DFT results

compound & symmetry & case & method & remark & result & experimental value \\
\hline
Li$_2$Mn$_2$Nb$_2$O$_9$ & #15 & - & r²SCAN & - & calculated E$_g$ sampled on the k-grid (possibly larger than the full-zone gap, set to 0 when less than 0.1 eV) 0.87 eV & - \\
TlCaLaMoO$_6$ & #216 & - & AM05 & - & conduction-band effective mass 0.83 mₑ & - \\
InGaPAs & #156 & - & PET-MAD-S 1.6 (machine-learned potential) & - & G$_H$ 34.05 GPa; Hill-averaged Young's modulus 86.87 GPa; elastic constant C$_{11}$ 109.0 GPa; elastic constant C$_{12}$ 44.29 GPa; elastic constant C$_{13}$ 32.49 GPa; elastic constant C$_{33}$ 145.9 GPa & - \\
rhombohedral molybdenum disulfide & - & +3.6% [11$\bar{2}$0] uniaxial strain, lateral dimensions fixed & HSE06@PBE & - & calculated band-gap energy 1.14 eV & - \\
WTaSeTe$_3$ & #156 & - & vdW-DF2 & - & density of states within about 0.2 eV of the Fermi energy 0.541 states/eV per atom & - \\
PtZnSe$_2$ & #12 & - & GGA-PBE & doubtful: the gap is so narrow that the bands may be inverted & direction-averaged hole mass m$_h$ (harmonic mean) 0.477 mₑ & - \\
Ru4GeSi3 & R3 & - & PET-OMat-S (machine-learned potential) & without LO-TO splitting & ω$_{max}$(Γ) 420 cm^-1 & - \\
Cu3Au-type HfRh$_3$ & - & - & rev-vdW-DF2 & - & lowest ω$_{opt}$(Γ) (< 0 if imaginary) 130.9 cm^-1 & - \\
Ba$_2$ZrPbO$_6$ & #123 & under uniaxial strain of +1.5% in the [001] direction & PW91 & - & E$_{strained}$ − E$_{unstrained}$ 2.302 meV per atom; uniaxial stress (tension positive) 3.012 GPa & - \\
PbSnPF & #38 & - & SCAN & doubtful: it includes the strain energy of another functional's geometry & formation energy from the elements -0.63 eV atom⁻¹ & - \\
LaYO$_3$ (lanthanum yttrium oxide) & #156 & under an applied pressure of 20 GPa & GGA-PBEsol & - & a-axis lattice constant 3.699 Å; c 5.464 Å; crystal density 7.075 g/cm^3; mean distance to the closest neighbouring atom 2.238 Å; minimum distance from La to its nearest neighbors 2.259 Å; distance from lanthanum to the furthest atom in its first coordination sphere 2.489 Å & - \\
rock-salt scandium nitride & #225 & - & GGA-PBEsol & - & formation energy from the elements -2.08 eV atom⁻¹ & formation enthalpy -284.5 kJ/mol (single crystal, 298 K) \\